transition-state theory on optB88-vdW//r²SCAN+rVV10 run on a-Al₂O₃ with a surface OH coverage of 7.2 per nm², reaction [C5H9O2]* + MoO2Cl2 → Cl* + [C5H9O2]MoO2Cl* at a full inhibitor layer of pivalic acid (bound by tBuCOOH + OH* → C5H9O2* + H2O; 3.6 per nm²), 1.11 nm² cell, gas at 10 Pa (remark: not checked against measurements; a higher saddle may lie on the way; an unconfirmed saddle; one patch of a glass that a learned potential made; the slab has a lower form; with estimated vibrations) finished: kB T² d ln k/dT for the reaction from the adsorbed state at 400 °C = 2.33 eV, log10 of the first-order rate constant for reaction of the adsorbed species, in s⁻¹, at 400 °C = -5.1, base-10 logarithm of the reverse rate coefficient in s⁻¹ at 400 °C = 4.2, log10 of the forward rate per site in s⁻¹ at 400 °C, ignoring the reverse reaction = -15.3
transition-state theory on rev-vdW-DF2//r²SCAN+rVV10 run on a-SiO₂ with a surface OH coverage of 4.1 per nm², reaction O-H* + Ru(EtCp)2 → O-Ru(EtCp)* + EtCpH (Ru(EtCp)2 = bis(ethylcyclopentadienyl)ruthenium) at a full inhibitor layer of acetic acid (bound by AcOH + OH* → C2H3O2* + H2O; 3.4 per nm²), 1.45 nm² cell, gas at 10 Pa (remark: not checked against measurements; one patch of a glass that a learned potential made; the slab has a lower form; with estimated vibrations) finished: kB T² d ln k/dT for the reaction from the adsorbed state at 250 °C = 2.78 eV, log10 of the first-order rate constant for reaction of the adsorbed species, in s⁻¹, at 250 °C = -15.8, base-10 logarithm of the reverse rate coefficient in s⁻¹ at 250 °C = 8.8, log10 γ (γ = reaction probability per collision) at 250 °C = -27.9
transition-state theory on r²SCAN+rVV10 run on clean Ru(0001), reaction Si(nBu)(OH)3 → C4H11O3Si* + H* (by O-H scission; Si(nBu)(OH)3 = butyltrihydroxysilane), 1.01 nm² cell, gas at 10 Pa (remark: this method missed its lab check on sticking probabilities; with estimated vibrations) finished: kB T² d ln k/dT for the reaction from the adsorbed state at 250 °C = 0.26 eV, log10 of the prefactor of the reaction from the adsorbed state in s⁻¹ at 250 °C = 12.8, log10 of the first-order rate constant for reaction of the adsorbed species, in s⁻¹, at 250 °C = 10.3, base-10 logarithm of the reverse rate coefficient in s⁻¹ at 250 °C = 2.8, log10 γ (γ = reaction probability per collision) at 250 °C = 0.0
transition-state theory on r²SCAN+rVV10 run on clean W(110), reaction Mo(cht)(CO)3 → Mo(cht)(CO)2* + CO* (Mo(cht)(CO)3 = tricarbonyl(cycloheptatriene)molybdenum) at a full inhibitor layer of acetylacetone (enol) (bound by Hacac → C5H7O2* + ½ H2; 2.7 per nm²), 1.48 nm² cell, gas at 10 Pa (remark: not checked against measurements; from a constrained structure, not a true saddle; other bonds change too; the top may be a constrained point on the way into the layer; with estimated vibrations) finished: kB T² d ln k/dT for the reaction from the adsorbed state at 250 °C = 1.66 eV, log10 of the prefactor of the reaction from the adsorbed state in s⁻¹ at 250 °C = 9.4, log10 of the first-order rate constant for reaction of the adsorbed species, in s⁻¹, at 250 °C = -6.6, base-10 logarithm of the reverse rate coefficient in s⁻¹ at 250 °C = -6.0, log10 γ (γ = reaction probability per collision) at 250 °C = -19.3
transition-state theory on HSE06-D3(BJ)//r²SCAN+rVV10 run on amorphous Si₃N₄ with 4.3×10¹⁴ cm⁻² NH₂ and 4.3×10¹⁴ cm⁻² NH, reaction [C2H3O2]* + Mo(C6H6)2 → [C2H3O2]Mo(C6H6)* + C6H6 at a full inhibitor layer of acetic acid (bound by AcOH + NH2* → C2H3O2* + NH3; 4.3 per nm²), less one molecule per cell,, 1.16 nm² cell, gas at 10 Pa (remark: not checked against measurements; from a constrained structure, not a true saddle; its edge-sharing tetrahedra may be unusually reactive; one patch of a glass that a learned potential made; the slab has a lower form; the true top may be higher; with estimated vibrations) finished: kB T² d ln k/dT for the reaction from the adsorbed state at 250 °C = 0.74 eV, log10 of the first-order rate constant for reaction of the adsorbed species, in s⁻¹, at 250 °C = 5.1
transition-state theory on rev-vdW-DF2//r²SCAN+rVV10 run on clean Cu(111), reaction Ru(tmm)(CO)3 → Ru(tmm)(CO)2* + CO* (Ru(tmm)(CO)3 = tricarbonyl(trimethylenemethane)ruthenium) at a full inhibitor layer of trichloro(propyl)silane (bound by Si(nPr)Cl3 → SiC3H7Cl2* + Cl*; 2.0 per nm²), 1.48 nm² cell, gas at 10 Pa (remark: not checked against measurements; a spectator ligand has slipped on or left its metal; the inhibitors move aside, over an unknown barrier; with estimated vibrations) finished: kB T² d ln k/dT for the reaction from the adsorbed state at 250 °C = 2.05 eV, log10 of the first-order rate constant for reaction of the adsorbed species, in s⁻¹, at 250 °C = -6.7, base-10 logarithm of the reverse rate coefficient in s⁻¹ at 250 °C = 12.7, log10 of the forward rate per site in s⁻¹ at 250 °C, ignoring the reverse reaction = -16.7
transition-state theory on HSE06-D3(BJ)//r²SCAN+rVV10 run on a-HfO₂ with a surface OH coverage of 6.7 per nm², reaction O-H* + SiMe2(tBu)(NMe2) → O-SiMe2(tBu)* + HNMe2 (SiMe2(tBu)(NMe2) = (tert-butyl)(dimethylamino)dimethylsilane), 1.19 nm² cell, gas at 10 Pa (remark: r2SCAN+rVV10 missed its lab check on sticking probabilities; one patch of a glass that a learned potential made) finished: kB T² d ln k/dT for the reaction from the adsorbed state at 250 °C = 1.54 eV, log10 of the first-order rate constant for reaction of the adsorbed species, in s⁻¹, at 250 °C = -3.8, base-10 logarithm of the reverse rate coefficient in s⁻¹ at 250 °C = -6.1, log10 γ (γ = reaction probability per collision) at 250 °C = -11.4